Computed values

Al3Cu4 (I4/mmm, tetragonal) by DFT-r2SCAN -> theoretical density 6.213 g cm⁻³, mean distance to the closest neighbouring atom 2.518 angstrom, a-axis lattice constant 3.101 angstrom, c lattice constant 18.63 angstrom, mean first-shell distance at the Al site 2.711 angstrom [experiment: Al3Cu4 (ζ): density 5.6 g/cm³]
O8PbSrW2 (I-4, tetragonal) by DFT-PBEsol -> electron band mass 1.42 m_0
AuBrI3Sc (P1, triclinic) by PET-OMat-S+D3(BJ) (machine-learned potential) -> wavenumber of the lowest-lying optical phonon at the Brillouin zone centre (negative if imaginary) 17.95 cm^-1
As7Ga6In (R3, rhombohedral), at the lattice parameters of InGa6P7 by DFT-PBEsol (remark: doubtful) -> electron band mass 0.06 m_0
Cs2O4U (Cmmm, orthorhombic) by PBEsol+U -> calculated energy gap 2.86 eV
AsCoSc2 (Amm2, orthorhombic) by DFT-HSE06 -> wavenumber of the lowest-lying optical phonon at the Brillouin zone centre (negative if imaginary) 121.9 cm^-1
V2CO (P63/mmc) by DFT-HSE06 -> B0 285 GPa
TlVF8 (Amm2), +1% uniaxial strain along [001] by DFT-HSE06 -> a-axis lattice constant 7.023 angstrom, lattice constant b 6.209 angstrom, c lattice constant 6.275 angstrom, theoretical density 4.944 g cm⁻³, mean distance to the closest neighbouring atom 1.900 angstrom, minimum first-shell coordination distance d_min of V 1.703 angstrom
Co2Ni2RuSi10 (R3m, rhombohedral), at 6 GPa by MS-B86bl -> density of states within about 0.4 eV of the Fermi energy 0.253 states/eV per atom
Ge2S3Sn (Pmmn, orthorhombic) by DFT-PBEsol -> average volume per atom 21.1 Å^3/atom
Ca2Cu6P5 (I4/mmm, tetragonal) by DFT-PBEsol -> density of states within about 0.4 eV of the Fermi energy 0.205 states/eV per atom
Al2B3In3P8 (P222, orthorhombic) by DFT-PBEsol -> calculated energy gap 0.41 eV
C2Mg (P42/mnm, tetragonal), ε_biax = -0.75% in the (110) plane by DFT-r2SCAN -> average volume per atom 12.5 Å^3/atom
AsCuZn (P63mc, hexagonal), ε_biax = -3% in the (11-20) plane by DFT-r2SCAN -> average volume per atom 17.1 Å^3/atom
AgAl4Ni2 (I4mm, tetragonal) by PET-OMat-S (machine-learned potential) -> formation enthalpy -0.29 eV atom⁻¹
Li2O3Ta (Immm, orthorhombic) by DFT-PBEsol -> density of states within about 0.2 eV of the Fermi energy 0.190 states/eV per atom
MnPd5 (Amm2, orthorhombic), -0.75% strain applied along the [100] axis by DFT-PBEsol -> a-axis lattice constant 4.437 angstrom, lattice constant b 8.201 angstrom, c lattice constant 4.751 angstrom, theoretical density 11.28 g cm⁻³, mean distance to the closest neighbouring atom 2.719 angstrom, minimum first-shell coordination distance d_min of Pd 2.713 angstrom
MoNbSe5 (P21/m, monoclinic) by rev-vdW-DF2 -> average volume per atom 21.6 Å^3/atom
AlNi7 (Fm-3m, cubic) by MEAM (force field) -> longitudinal wave velocity of the polycrystalline aggregate 5.766 km s⁻¹, polycrystalline transverse sound velocity 2.838 km s⁻¹, ΘD (elastic) 423.3 K
Cr3Ge (Fm-3m, cubic), ε_biax = +1% in the (111) plane by TASK -> magnetic moment 0.73 Bohr magnetons per atom
Ga3AlBSb5 (R3m), +3% biaxial strain in the (0001) plane by TASK -> density of states within about 0.2 eV of the Fermi energy 0.043 states/eV per atom
BiSb3Y4 (Pmmm, orthorhombic) by DFT-HSE06 (remark: doubtful: it includes the strain energy of another functional's geometry) -> ΔE relative to the I4/mmm configuration -0.571 meV/atom
B1 AlN, -1% strain applied along the [110] axis by DFT-r2SCAN (remark: doubtful) -> electron band mass 0.40 m_0
C17H22O5S (P1, triclinic), at 3 GPa by optB86b-vdW (remark: doubtful) -> directionally averaged hole effective mass (harmonic mean) 3.669 m_0